Calculated properties

[PBEsol with spin–orbit coupling + Landauer transport] F at the Σ3(112)[11̄0] symmetric tilt GB in fcc Ir, taking the place of iridium atoms, 2.76 solute atoms per square nanometre (remark: the same calculation in r2SCAN missed its lab check on pure metals' clean boundaries; may not be converged): solute contribution to the specific grain boundary resistance = 0.123 fΩ m², specific resistance (resistance × area) = 0.724 fΩ m², average probability of electron reflection = 57.9 %, ballistic Landauer conductance per unit area = 0.7996 ×10¹⁵ S/m²
[HSE06] wurtzite aluminum nitride, carbon-carbon pair (C_N–C_N), charge -1, spin 1/2, about Cs symmetry, nucleus: Al with 3 N at 1.90 to 1.91 Å and 1 C at 1.96 Å, 4.71 Å from the atom with the most spin (remark: the isotropic part lacks core polarization): smallest-magnitude principal value of the ²⁷Al hyperfine tensor = 55.5 MHz, ²⁷Al principal hyperfine constant A_ii (middle in magnitude) = 55.6 MHz, aluminum-27 A-tensor principal value with the largest magnitude = 86.4 MHz